Simulation summary

Lu1 Mg1 N1 O1 (space group P4/mmm) by HSE06 -> ΔH_f -2.25 eV per atom
Cr2 V3 W7 (space group Immm), +3.6% isotropic strain within the (100) plane by PBEsol -> calculated band gap 0.00 eV
Cr3 Rh1 (space group Pm-3m) by HSE06 -> volume 11.9 Å3/atom
O1 Sb1 Se1 (space group I4/mmm), fixed BiSeO cell by M06-SX -> calculated band gap 0.63 eV
C1 Ga1 Sc2 Zr1 (space group P4/mmm) by HSE06 -> calculated band gap 0.00 eV
aluminum telluride (Al2Te3) (space group Cc) by r²SCAN+D3(BJ) (remark: doubtful: it includes the strain energy of another functional's geometry) -> ΔH_f -0.52 eV per atom; vs observed: Al2Te3 (phase not stated): formation enthalpy -78 kcal/mol (298 K, combustion microbomb calorimetry)
ordered Mg0.25Hg0.75Se0.5Te0.5 (space group Cmm2) by LDA (remark: without LO-TO splitting) -> ω_max(Γ) 319 1/cm
ordered Cs0.5Rb0.5PbBr3 (space group Pmn2_1) by optB86b-vdW (remark: doubtful: it includes the strain energy of another functional's geometry) -> excess enthalpy over a mechanical mixture of Pnma CsPbBr3 and Pnma RbPbBr3 -0.011 meV per atom
K2FeGeTe4 (space group I-42m) by r²SCAN+rVV10 (remark: doubtful: the gap is so narrow that the bands may be crossed or inverted) -> calculated band gap 0.10 eV
Br2 Cl4 Cs2 Sn1 (space group I4/mmm) by PBEsol -> electron effective mass m* 0.47 m0
Ga2 Mg1 Sr1 Zn1 (space group I-4m2), at 4 gigapascals by PBEsol -> lowest optical-branch frequency at the BZ center (negative for an imaginary mode) 98.79 1/cm
Al5 Ga1 N5 Sb1 (space group R3) by LDA -> calculated band gap 1.07 eV